formula & space group & case & method & result & experiment \\
\hline
orthorhombic Co6CuAg & Pmm2, #25 & at 10 GPa & MS-B86bl & density of states within about 0.2 eV of the Fermi level 0.699 states/eV per atom; spin polarisation near the Fermi level -58.87 %; largest spin moment on one atom 1.888 μB & - \\
rhombohedral Mg4RhHg2Ag & R-3m, #166 & - & optB88-vdW & density of states within about 0.2 eV of the Fermi level 0.335 states/eV per atom & - \\
trigonal Ni2CuIn2 & P-3m1, #164 & +3% biaxial strain in the (0001) plane & MGGAC & density of states within about 0.2 eV of the Fermi level 0.547 states/eV per atom & - \\
orthorhombic CoPt & Pmma, #51 & at 20 GPa & DFT-LDA & density of states within about 0.2 eV of the Fermi level 1.063 states/eV per atom; mean Fermi velocity 3.245 10⁵ m/s; spin polarisation near the Fermi level -46.92 %; largest spin moment on one atom 1.682 μB & CoPt (CuAuI type, P4/mmm) at ambient pressure: ordered moment = 1.6 μB (for Co, ordered) \\
monoclinic Mg2Al & P21/m, #11 & - & DFT-LDA & density of states within about 0.2 eV of the Fermi level 0.448 states/eV per atom & - \\
Lu2AlSi2 & Immm & - & DFT-LDA & density of states within about 0.2 eV of the Fermi level 0.455 states/eV per atom & - \\
tetragonal InSc2Ni & P4/mmm, #123 & - & DFT (PBEsol) & density of states within about 0.2 eV of the Fermi level 0.614 states/eV per atom; mean Fermi velocity 4.318 10⁵ m/s & - \\
Nb3MoN4 & P-6m2 & +1.5% biaxial strain in the (0001) plane, other dimensions held & DFT (PBEsol) & density of states within about 0.2 eV of the Fermi level 0.297 states/eV per atom; energy relative to the unstrained cell 11.15 meV/atom; mean in-plane stress, positive in tension 11.85 GPa & - \\